{"formula": "CuPt-ordered InAs0.5Sb0.5", "sg": "R3m", "case": "silicon on the antimony site (Si_Sb), 1 of 7 replaced", "xc": "DFT (r2SCAN)", "DOS near EF (about ±0.4 eV) [states/eV per atom]": 0.137}
{"formula": "tetragonal LaNiSi", "sg": "I41md", "case": "zinc on the nickel site (Zn_Ni), -1.5% biaxial strain in the (001) plane (indexed on the ordered cell), 1 in 10", "xc": "r²SCAN+rVV10", "remark": "doubtful: it includes the strain energy of another functional's geometry", "ΔE_sub [eV]": 0.22}
{"formula": "NbSiC2", "sg": "P3m1", "case": "N substituting for C (site 2 of 6), 1 in 18", "xc": "DFT (PBEsol)", "unit-cell parameter a [Å]": 3.191, "lattice parameter c [Å]": 16.44, "doped-site bond distance d_avg, averaged over the 4 nearest neighbours [Å]": 2.011, "relative change in mean atomic volume [%]": -0.529}
{"formula": "delta′-NbN", "sg": "P63/mmc", "case": "(10-10) surface, 7.7 Å film", "xc": "DFT (r2SCAN)", "mean distance to the closest neighbouring atom [Å]": 2.157, "vertical distance between the film's topmost and bottommost nuclei [Å]": 6.447, "closest atom–atom distance [Å]": 2.130}
{"formula": "trigonal ordered Sn0.25Si0.75C", "sg": "P3m1", "case": "nitrogen on the carbon site (N_C) (site 3 of 4), 6.25% N-doped", "xc": "DFT (PBEsol)", "theoretical widest band gap in the vicinity of the Fermi level [eV]": 0.256, "theoretical energy gap between occupied and unoccupied states [eV]": 0.000}
{"formula": "tetragonal Li5LaSi4", "sg": "P4/m", "xc": "DFT (PBEsol)", "cell volume per atom [Å³/atom]": 16.9}
{"formula": "tetragonal ordered Hf0.25Zr0.75O2", "sg": "P-42m", "xc": "DFT (PBEsol)", "unit-cell parameter a [Å]": 5.061, "lattice parameter c [Å]": 5.165}
{"formula": "orthorhombic NiGe(001) surface", "sg": "Pnma", "case": "d_slab = 5.7 Å", "xc": "DFT (PBEsol)", "DOS near EF (about ±0.2 eV) [states/eV per atom]": 0.511}
{"formula": "rhombohedral GaAlO3", "sg": "R32", "case": "tin on the aluminum site (Sn_Al), 1 of 8 replaced", "xc": "DFT (PBE)", "unit-cell parameter a [Å]": 5.010, "lattice parameter c [Å]": 13.53, "doped-site bond distance d_avg, averaged over the 6 nearest neighbours [Å]": 2.159, "relative change in mean atomic volume [%]": 4.047}
{"formula": "tetragonal LiGaO2(110) surface", "sg": "P4/mmm", "case": "d_slab = 6.4 Å", "xc": "PBE+D3(BJ)", "ionisation energy [eV]": 5.66}
{"formula": "SnPtS4", "sg": "P2/m", "xc": "PBE+D3(BJ)", "mean layer spacing [Å]": 5.300}
{"formula": "orthorhombic MgCdSSe", "sg": "Pmm2", "case": "antimony on the selenium site (Sb_Se) (site 1 of 3), 1 of 6 replaced", "xc": "DFT (PBEsol)", "unit-cell parameter a [Å]": 4.138, "unit cell dimension b [Å]": 4.139, "lattice parameter c [Å]": 18.22, "doped-site bond distance d_avg, averaged over the 4 nearest neighbours [Å]": 2.762, "relative change in mean atomic volume [%]": 2.368}
{"formula": "rhombohedral Mg2SnGeO6", "sg": "R3", "case": "neutral tin-site vacancy (V_Sn), 40-atom supercell, referenced to the pure elements", "xc": "DFT (PBEsol)", "ΔEf [eV]": 10.72}
{"formula": "orthorhombic TlInBi2(100) surface", "sg": "Pmma", "case": "d_slab = 4.8 Å", "xc": "DFT (PBEsol)", "work function Φ [eV]": 3.89}
{"formula": "hexagonal LaCl3", "sg": "P63/m", "case": "sulfur on the chlorine site (S_Cl), 1 of 18 replaced", "xc": "DFT (PBE)", "unit-cell parameter a [Å]": 7.620, "lattice parameter c [Å]": 4.374, "doped-site bond distance d_avg, averaged over the 11 nearest neighbours [Å]": 3.297, "relative change in mean atomic volume [%]": 0.629}
{"formula": "orthorhombic Li4AlTaO6", "sg": "Amm2", "xc": "SevenNet-0 (machine-learned potential)", "shear modulus (VRH average) [GPa]": 44.13, "Young's modulus (Voigt–Reuss–Hill average) [GPa]": 112.2}